With r²SCAN ΔSCF on r²SCAN+rVV10 geometries, we obtain for a surface In atom (bonded to 4 O; 4.3 Å below the adsorbate-free surface's top heavy atom) beside the adsorbed product of the step O-H* + O-GaMe2* → (O)2GaMe* + CH4 (earlier: GaMe3 binds at O-H and loses Me as CH4) on amorphous InGaZnO4 with 6.9 OH per nm² (coverage 0.86 per nm²) (remark: its lab check passed, but had no case like this; one small patch, and a learned potential made the glass; the surface is metastable, as it has a lower form; the product may have lower forms) an In 3d5/2 binding energy shift relative to the substrate peak of 0.30 eV, an In 3d5/2 CLS in the initial-state approximation, relative to the substrate peak of 0.28 eV and a final-state (screening) contribution to the In 3d5/2 binding energy shift from the substrate line of 0.02 eV.
Calculations on the reaction [C4H10O3Si]H* + RuO4 → [C4H10O3Si]RuO3(OH)* at a full inhibitor layer of butyltrihydroxysilane (bound by Si(nBu)(OH)3 → SiC4H11O3* + H*; 2.8 per nm²), less one molecule per cell, on methylated amorphous SiO2 as a model for SiOCH, with 2.8 Si–CH3 nm⁻² and 1.4 OH nm⁻² (1.45 nm² surface unit cell) with rev-vdW-DF2//r²SCAN+rVV10 (remark: not checked against measurements; one patch of a glass that a learned potential made; the slab may have a lower form) yield a reaction energy to the adsorbed products, relative to the separated reactants of 0.39 eV.